DFT results

r2SCAN+U+rVV10 run on Cu17O18 (P-1) finished: largest atomic moment = 0.64 μB, magnetisation = 0.00 T, size of the spin polarisation at Fermi level = 0.00 %, lead of parallel spins over the best other order = -34 meV per magnetic atom
DFT (r2SCAN) run on Be13C5N2 (Pnma) finished: calculated least direct gap = 1.78 eV